PBE predicts that a freestanding sheet of Hf2TiSe6 (uniaxial ΔL/L0 = +2% along the in-plane direction orthogonal to a shortest lattice vector) has an ionisation energy of 5.21 eV.
r²SCAN predicts that a freestanding sheet of TiSeTe (remark: doubtful) has an ionisation energy of 5.64 eV.